Computed values

An O atom (bonded to 4 In; 2.95 Å from the defect) at an O vacancy (charge +2; the missing O was bonded to 2 In and 2 Zn; nearest metals Zn at 1.7 Å, In at 2.2 Å, In at 2.3 Å, Zn at 2.9 Å and Zn at 3.2 Å) in amorphous In-Zn oxide (In:Zn = 1:2) was studied in DFT-r2SCAN (remark: not checked against measurements; a learned potential made the glass; without the cell's charged background, about 0.2 eV higher per unit of positive charge; with the core hole its sign may differ), where its initial-state O 1s binding energy relative to the average for oxygen in the defect-free film equals -0.05 eV and its initial-state O 1s core-level binding energy shift relative to the same atom in the defect-free structure equals 0.04 eV.